{"formula": "ordered Hf0.5Ti0.5Si2", "sg": "Amm2, #38", "case": "Ga_{Si} defect (site 3 of 4), 25% Ga substitution", "xc": "SCAN", "density of states within about 0.4 eV of the Fermi level [states/eV per atom]": 0.277}